Calculations on Na$_2$NiVS$_4$ in No. 2 with r²SCAN yield a V quadrupolar coupling constant C$_Q$ (absolute value) of 3.86 MHz and a maximum vanadium nuclear quadrupole resonance (NQR) frequency of 0.750 MHz. Calculations on SrLa$_2$GaN in No. 123 with r²SCAN+rVV10 yield a La quadrupolar coupling constant C$_Q$ (absolute value) of 149 MHz, a maximum lanthanum nuclear quadrupole resonance (NQR) frequency of 31.8 MHz, a main component V$_{zz}$ of the EFG tensor at Ga of 1.52 ×10²¹ V/m², an EFG asymmetry parameter η at the Ga site of 0.00, a Ga quadrupolar coupling constant C$_Q$ (absolute value) of 6.27 MHz and a maximum gallium nuclear quadrupole resonance (NQR) frequency of 3.13 MHz.